clean (100) surface of TiN, (ethylcyclopentadienyl)(pyrrolyl)ruthenium adsorbed on a full inhibitor layer of aniline (bound by aniline → C6H6N* + ½ H2; 4.5 per nm²), at a gas pressure of 10 Pa, in a 1.78 nm² simulation cell; transition-state theory on rev-vdW-DF2//r2SCAN+rVV10 (remark: not checked against measurements; its electronic state is in doubt; with estimated vibrations); log10 of the equilibrium site occupancy (fraction of sites) by the intact molecule at 250 °C, neglecting reactions: -9.8
bare Ru(0001), reaction C4H11OSi* → CH2* + C3H9OSi* at a full inhibitor layer of methoxytrimethylsilane (bound by SiMe3(OMe) → SiC4H11O* + ½ H2; 2.5 per nm²), 1.57 nm² cell; RPBE//r2SCAN+rVV10 (remark: r2SCAN+rVV10 missed its lab check on layers' densities and losses; some of the layer's molecules broke further as it was packed; the products may lie far above their lowest places); ΔEr (products adsorbed on the surface): -0.12 eV
amorphous HfO2 surface with an OH density of 6.7 nm⁻², tetrakis(dimethylamido)hafnium adsorbed on a full inhibitor layer of butanoic acid (bound by nPrCOOH + OH* → C4H7O2* + H2O; 5.0 per nm²), 1.19 nm² supercell; transition-state theory on r2SCAN+rVV10 (remark: not checked against measurements; one patch of a glass that a learned potential made; with estimated vibrations); log10[k_des,mol (s⁻¹)] at 150 °C: 12.1
OH-covered wurtzite CoO(0001) (5.7 bridging OH/nm²) as a model for the native oxide on Co, reaction C3H9Si* + H2O → C3H10OSi + H* at a full inhibitor layer of (dimethylamino)trimethylsilane (bound by SiMe3(NMe2) + H* → SiC3H9* + C2H7N; 2.8 per nm²), 1.40 nm² supercell; HSE06-D3(BJ)//r2SCAN+rVV10 (remark: r2SCAN+rVV10 missed its lab check on layers' densities and losses; a higher saddle may lie on the way; a lower path may exist; the saddle covers only part of the step); ETS − E(separated reactants): 0.87 eV
bare Mo(110) slab, Mo(CO)6 adsorbed on a full inhibitor layer of hexafluoroacetylacetone (enol) (bound by Hhfac → C5HO2F6* + ½ H2; 2.6 per nm²), less one molecule per cell,, at a gas pressure of 10 Pa, in a 1.54 nm² simulation cell; transition-state theory on optB88-vdW//r2SCAN+rVV10 (remark: not checked against measurements; with estimated vibrations); log10 of the equilibrium site occupancy (fraction of sites) by the intact molecule at 250 °C, neglecting reactions: -5.6
amorphous Si3N4 functionalized with fluorine at 4.3 atoms/nm² and NH at 4.3 groups/nm², tetrakis(tert-butoxo)hafnium adsorbed, 1.16 nm² supercell; transition-state theory on r2SCAN+rVV10 (remark: not checked against measurements; crowded by its periodic images; one patch of a glass that a learned potential made; the slab has a lower form); Arrhenius activation energy of molecular desorption at 250 °C: 1.15 eV; log10 of the frequency factor for molecular desorption in s⁻¹ at 250 °C: 20.6; log10[k_des,mol (s⁻¹)] at 150 °C: 6.9; log10[k_des,mol (s⁻¹)] at 250 °C: 9.5; log10[k_des,mol (s⁻¹)] at 350 °C: 11.3; log10[k_des,mol (s⁻¹)] at 450 °C: 12.6
bare Cu(111) slab, reaction C4H11O3Si* + H2O → Si(nBu)(OH)3 + OH* at a full inhibitor layer of butyltrihydroxysilane (bound by Si(nBu)(OH)3 → SiC4H11O3* + ½ H2; 5.4 per nm²), 1.48 nm² supercell; rev-vdW-DF2//r2SCAN+rVV10 (remark: r2SCAN+rVV10 missed its lab check on layers' densities and losses); ΔEr for forming the adsorbed products from the non-interacting reactants: 0.41 eV; reaction energy to the fully separated products, referenced to the separated reactants: 1.33 eV; byproduct desorption energy, E_des: 0.92 eV
amorphous MoO3 with 4.1 OH/nm² (model of the native oxide on Mo), reaction O-H* + Hf(NMe2)4 → O-Hf(NMe2)3* + HNMe2 (Hf(NMe2)4 = tetrakis(dimethylamido)hafnium) at a full inhibitor layer of bis(dimethylamino)dimethylsilane (bound by SiMe2(NMe2)2 + H* → SiC4H12N* + C2H7N; 2.0 per nm²), less one molecule per cell,, at a gas pressure of 10 Pa, in a 1.46 nm² simulation cell; transition-state theory on rev-vdW-DF2//r2SCAN+rVV10 (remark: not checked against measurements; its electronic state is in doubt; one patch of a glass that a learned potential made; with estimated vibrations); Ea for desorption of the gaseous product (Arrhenius, 250 °C): 0.84 eV; log10 of the desorption rate constant of the gaseous product in s⁻¹ at 250 °C: 10.7
amorphous Al2O3 surface with an OH density of 7.2 nm⁻², reaction O-[C4H11Si]* + MoO2Cl2 → O-MoOCl2(O[C4H11Si])* at a full inhibitor layer of butylsilane (bound by SiH3(nBu) + H* → SiC4H11* + H2; 2.7 per nm²), 1.11 nm² supercell; ωB97M-V//r2SCAN+rVV10 (remark: not checked against measurements; from a constrained structure, not a true saddle; one patch of a glass that a learned potential made; the slab has a lower form); ETS − E(separated reactants): 0.18 eV; transition-state energy relative to the adsorbed state: 1.01 eV
amorphous SiO2 with 4.1 OH per nm², carrying the product of O-H* + Mo(MeCp)(CO)2(NO) → O-Mo(CO)2(NO)* + MeCpH, reaction Mo(CO)2(NO)* + H2 → MoH(CO)2(NO)* + H* (with that H on an atom that held the fragment), at a gas pressure of 10 Pa, in a 1.45 nm² simulation cell; transition-state theory on r2SCAN+rVV10 (remark: not checked against measurements; one patch of a glass that a learned potential made; the product can fall back, so it assumes a further step that takes 1 s; the slab has a lower form; with estimated vibrations); log10(net TOF / s⁻¹) at 150 °C, without competing reactions: -18.4; log10(net TOF / s⁻¹) at 250 °C, without competing reactions: -17.0; log10(net TOF / s⁻¹) at 350 °C, without competing reactions: -16.0; log10(net TOF / s⁻¹) at 450 °C, without competing reactions: -15.3
bare W(110) slab, reaction Al(iBu)3 → Al(iBu)2* + iBu* (Al(iBu)3 = triisobutylaluminium) at a full inhibitor layer of (dimethylamino)trimethylsilane (bound by SiMe3(NMe2) → SiC5H14N* + ½ H2; 2.0 per nm²), at a gas pressure of 10 Pa, in a 1.48 nm² simulation cell; transition-state theory on r2SCAN+rVV10 (remark: not checked against measurements; from a constrained structure, not a true saddle; the inhibitors move aside, over an unknown barrier; with estimated vibrations); log10 of the prefactor of the reaction from the adsorbed state in s⁻¹ at 250 °C: 11.8; log10 of the forward rate constant from the adsorbed state (s⁻¹) at 250 °C: -0.9
bare CoSi2(111), ending in a Si-Co-Si trilayer, reaction aniline → C6H6N* + H* (by C-H scission), 1.10 nm² cell; RPBE//r2SCAN+rVV10 (remark: r2SCAN+rVV10 missed its lab check on barriers); transition-state energy relative to the adsorbed state: 1.07 eV; ETS − E(separated reactants): 1.03 eV